1. amorphous HfO2 on monolayer WSe2, Se vacancy with added 2 F (charge -2; 1.2 Å into the monolayer WSe2 from the interface; nearest its centre are F at 1.1 Å, F at 1.4 Å and W at 2.7 Å) in a stack: PBEsol on HSE06+D3(BJ) geometries (remark: atoms' shifts narrowly missed their lab check; one small model of the interface) initial-state Se 3d binding energy shift due to the defect, for a single atom 3.2 Å from the defect centre -0.50 eV, initial-state Se 3d binding energy shift due to the defect, for a single atom 3.3 Å from the defect centre -0.33 eV, defect-induced ΔEB(O 1s) (initial state, one atom 3.4 Å from the defect center, lower of 2 distinct values there) -0.45 eV, defect-induced initial-state O 1s binding-energy shift for one atom 3.4 Å from the defect center (higher-valued of 2 site types at that distance) -0.33 eV, initial-state Se 3d binding energy shift due to the defect, for a single atom 3.4 Å from the defect centre -0.34 eV, initial-state Se 3d binding energy shift due to the defect, for a single atom 3.6 Å from the defect centre -0.30 eV